Calculated properties

compound; space group; functional; remark; electron band mass [m_0]
TiHf2SiO8; Pm; r2SCAN meta-GGA; doubtful; 1.72